1. α-cristobalite SiO2(101) terminated by 4.9 non-geminal single silanol groups per nm², reaction O-ZnMe* + H → O-Zn(CH2)* + H2 (hydrogen abstraction by a radical; following O-H* + ZnMe2 → O-ZnMe* + CH4; the grafted Zn is bonded to one O of the surface), A = 1.63 nm² per surface cell: transition-state theory on ωB97M-V//r²SCAN+rVV10 (remark: not checked against measurements) log₁₀ of the rate of crossing the barrier from the gas, per free site, in s⁻¹, at p = 1 Torr and T = 100 °C -0.1, log₁₀ of the rate of crossing the barrier from the gas, per free site, in s⁻¹, at p = 1 Torr and T = 200 °C 0.9, log₁₀ of the rate of crossing the barrier from the gas, per free site, in s⁻¹, at p = 1 Torr and T = 300 °C 1.5, log₁₀ of the rate of crossing the barrier from the gas, per free site, in s⁻¹, at p = 1 Torr and T = 400 °C 2.0
2. Ge(111) with one F on each top Ge atom, etch step Br2(g) → Br (on a further Ge) + Br (on a further Ge), with the surface's Ge-Ge and Ge-Ge parted, and Ge-F formed, and Ge-F parted (the first reaction of Br2 near the Ge-Ge back bond of (*Ge)GeF3; once the site has reacted with 2 F2), surface area of 1.25 nm² per cell: transition-state theory on HSE06-D3(BJ)//r²SCAN+rVV10 (remark: r2SCAN+rVV10 missed its lab check on barriers; an adsorbed atom starts beneath the surface; another bond may react more easily) log10 of the rate per vacant site in s⁻¹ for barrier crossing from the gas phase, 1 Torr and 25 °C -15.8, log10 of the rate per vacant site in s⁻¹ for barrier crossing from the gas phase, 1 Torr and 250 °C -8.1, log10 of the rate per vacant site in s⁻¹ for barrier crossing from the gas phase, 1 Torr and 600 °C -3.9, log10(k/s⁻¹) from the adsorbed state at 25 °C -9.2, log10(k/s⁻¹) from the adsorbed state at 250 °C 0.1, log10(k/s⁻¹) from the adsorbed state at 600 °C 5.0